Calculated properties

Formula & Space group & Case & Theory & RPBE energy relative to the lower-energy structure reported for its trial [meV per atom] \\
\hline
SrCN₂ (strontium cyanamide) & I4/mcm & compare: structure & RPBE against the same structure & 98 \\